H/Si0.5Ge0.5(100)-(2×1) with two H per dimer, one on each atom, Mg atom (in C5H5Mg; bonded to 5 C, and to Si of the surface) of the adsorbed product of the step Si-H* + MgCp2 → Si-Mg(C5H5)* + CpH, θ = 0.82 nm⁻² by r2SCAN ΔSCF on r2SCAN+rVV10 geometries (remark: its lab check passed, but had no case like this; one random arrangement of the alloy; its calibration, in a metal, may not carry over; the product may have lower forms) => BE(Mg 2p3/2) relative to E_vac of the surface prior to adsorption (single-line experimental calibration) 55.30 eV
bare NiAl (110) substrate, Mg atom (bonded to 5 C, and to 2 Ni and Al of the surface) of adsorbed MgCp2 (with a ligand detached from its metal), θ = 1.08 nm⁻² by RPBE ΔSCF on r2SCAN+rVV10 geometries (remark: its lab check passed, but had no case like this; partly dissociated, with a bond stretched by over 18%; its calibration, in a metal, may not carry over) => BE(Mg 2p3/2) relative to the Fermi edge with single-line experimental calibration 50.37 eV